DFT results

At the LAK level, Ti6Al2O (No. 164) (at 6 GPa) shows a reflectance at 589 nm of 53.36 %, a refractive index at 589 nm of 3.164, an extinction coefficient at 589 nm of 3.130, a refractive index at 193 nm of 1.418 and an extinction coefficient at 193 nm of 1.782.
At the SevenNet-0 (machine-learned potential) level, Hf6CN2 (No. 162) shows an elastic constant C44 of 29.81 GPa, a Poisson's ratio (Hill average) of 0.368, a longitudinal speed of sound in a polycrystal of 4.338 km/s, a transverse speed of sound in a polycrystal of 1.983 km/s and an elastic Debye temperature of 264.9 K.
At the DD-RSH-CAM level, vacancy-ordered double perovskite Rb2PtCl6 (Fm-3m) (+1% biaxial strain in the (001) plane, other dimensions held) shows a calculated smallest direct gap of 5.030 eV.
At the r2SCAN level, RbKSc2S4 (P-6m2) shows a calculated band gap of 2.18 eV.